{"compound": "zirconium vanadium tin sulfide ZrVSnS₆", "space_group": "No. 156", "method": "r2SCAN+rVV10", "largest spin moment on one atom [μB]": 1.359}
{"compound": "europium iron oxide Eu₃Fe₂O₅", "space_group": "No. 12", "method": "PBE+U", "largest spin moment on one atom [μB]": 6.710}
{"compound": "CrZn intermetallic", "space_group": "No. 129", "system": "udud magnetic order", "method": "PBEsol", "largest spin moment on one atom [μB]": 0.000, "energy relative to the parallel start [meV per Cr atom]": 0.000, "density of states within about 0.4 eV of the Fermi level [states/eV per atom]": 0.691}
{"compound": "FeAl₅ intermetallic", "space_group": "No. 189", "method": "PBEsol", "remark": "doubtful", "largest spin moment on one atom [μB]": 0.228}
{"compound": "barium europium antimonide Ba₂EuSb₂", "space_group": "No. 164", "method": "HSE06+SOC", "largest spin moment on one atom [μB]": 6.710, "largest orbital moment on one atom, in size [μB]": 0.016}
{"compound": "sodium lithium molybdenum oxide NaLi₂MoO₄", "space_group": "No. 121", "method": "LDA", "largest spin moment on one atom [μB]": 0.668, "density of states within about 0.4 eV of the Fermi level [states/eV per atom]": 0.404, "spin polarisation near the Fermi level [%]": 39.12}
{"compound": "calcium manganese oxide CaMn₂O₅", "space_group": "No. 59", "method": "PBEsol+U", "largest spin moment on one atom [μB]": 2.952}
{"compound": "PtNO₂F₆", "space_group": "No. 65", "system": "uniaxial strain ε = +0.8% along [010]", "method": "HSE06+D3(BJ)", "largest spin moment on one atom [μB]": 0.572}
{"compound": "cesium rhodium fluoride Cs₂RhF₅", "space_group": "No. 123", "method": "PBEsol", "largest spin moment on one atom [μB]": 0.120}
{"compound": "GdAgOSe", "space_group": "No. 129", "method": "rMS-RPBEl", "largest spin moment on one atom [μB]": 6.808}
{"compound": "cesium manganese bromide CsMnBr₃", "space_group": "No. 194", "method": "HISS", "remark": "not the ground state", "largest spin moment on one atom [μB]": 4.656, "experimental value": "ordered moment 3.5 μB (CsNiCl3 type, for Mn, 4.5 K)"}
{"compound": "VBr2I", "space_group": "Ama2", "system": "spins up-up-down-down", "method": "rev-vdW-DF2", "largest spin moment on one atom [μB]": 1.789, "energy relative to the parallel start [meV per V atom]": 16.96, "density of states within about 0.4 eV of the Fermi level [states/eV per atom]": 0.718}
{"compound": "Hf3Pt2FeAl3", "space_group": "P-62m", "method": "r2SCAN+SOC", "largest spin moment on one atom [μB]": 1.525, "largest orbital moment on one atom, in size [μB]": 0.050}
{"compound": "CrAs₂Se₆", "space_group": "No. 146", "system": "+2.4% biaxial (0001) strain at constant perpendicular cell length", "method": "HSEsol", "largest spin moment on one atom [μB]": 3.000}
{"compound": "hafnium vanadium tin sulfide HfVSnS₆", "space_group": "No. 8", "method": "LDA", "largest spin moment on one atom [μB]": 0.827}
{"compound": "magnesium copper zinc oxide MgCuZn₂O₄", "space_group": "No. 121", "system": "at the lattice parameters of MgCdZn₂O₄", "method": "PBEsol+U", "largest spin moment on one atom [μB]": 0.742}